Computed values

formula  space group  case  method  remark  result
KPdH4  Cmcm  -  r2SCAN+rVV10  -  cell volume per atom 13.2 Å3/atom
Li5PS4Br2  P1  temperature: 300  Boltzmann equation in PET-MAD, on a structure that the potential relaxed and DFT didn't  -  isotropic average of the lattice thermal conductivity κl at 300 K from MLP-based BTE calculations 1.49 W/m-K; maximum directional lattice thermal conductivity κ_lat at T = 300 K (BTE with MLIP force constants) 1.67 W/m-K; lowest principal lattice thermal conductivity (LTC) at 300 K from a phonon BTE calculation with a machine learning potential (MLP) 1.33 W/m-K; lattice thermal conductivity anisotropy ratio κ_max/κ_min at 300 K (BTE, machine-learned potential) 1.25; directionally averaged lattice thermal conductivity κL of the isotopically pure crystal at 300 K from the phonon BTE with an ML potential 1.50 W/m-K; average phonon broadening relative to mode frequency at 300 K from the BTE with a machine-learning force field 5.1 %
CaAcN2H  R3m  -  r2SCAN+rVV10  -  cell volume per atom 15.2 Å3/atom
ZrPdSb  Pnma  -  DFT (r2SCAN)  -  formation energy -0.80 eV per atom
SrNiCuSi  R3m  -  DFT (r2SCAN)  -  mass density 5.23 g/cm³; energy relative to competing phases 5 meV atom⁻¹; cohesive energy 4.16 eV per atom; density of states at the Fermi level 0.41 per eV per atom
NaBiTe2  R-3m  -  r2SCAN+rVV10  -  mass density 6.27 g/cm³; energy relative to competing phases -62 meV atom⁻¹; cohesive energy 2.82 eV per atom
LiRh6B4  P-6m2  -  DFT (r2SCAN)  -  mass density 9.27 g/cm³; energy relative to competing phases 161 meV atom⁻¹; cohesive energy 5.63 eV per atom; density of states at the Fermi level 0.46 per eV per atom
Cd(NH3)2Br2  Cmm2  -  hybrid DFT (HSE06)  -  computed Eg 4.58 eV
Sr3SnTe4  I4/mmm  gap: HSE06, wavelength: 589, thickness: 500  HSE06 (with r2SCAN's spin-orbit coupling added)  -  computed electronic band gap Eg with SOC included 1.24 eV; computed lowest direct gap minus fundamental gap (SOC included) 0.00 eV
Nb2GeH2  I4/mmm  -  DFT (PBE)  -  formation energy -0.22 eV per atom
KAuTe  Pmma  -  r2SCAN, of the electrons alone, at long wavelengths  -  birefringence δ 0.885
HoO(IO3)  Pca2_1  -  hybrid DFT (HSE06)  4f levels left out  computed Eg 3.94 eV